Computed values

DD-PBE0 on HSE06 geometries run on 4H-SiC, C monovacancy neighboring a vanadium-for-Si substitution, 4H polytype, charge +1, spin 1, on the hexagonal site of C and the hexagonal site of Si, about C3v symmetry, nucleus: Si with 3 C at 1.86 Å, 2.95 Å from the atom with the most spin, mean of 3 alike (remark: the isotropic part lacks core polarization) finished: ²⁹Si isotropic hyperfine coupling constant = -1.79 MHz, axial spin-dipolar term b of the ²⁹Si A-tensor (A∥ = a_iso + 2b) = -2.56 MHz